Computed values

cubic nickel disilicide (Fm-3m, no. 225), randomly placed Si atoms on Ni sites, 9% of Ni sites, equivalent to 2.9 per 100 total lattice sites / GGA-PBEsol / typical distance from Ni to the nearest Ni 3.78 Å / typical distance from Ni to the nearest Si 2.32 Å / typical distance from Si to the nearest Si 2.62 Å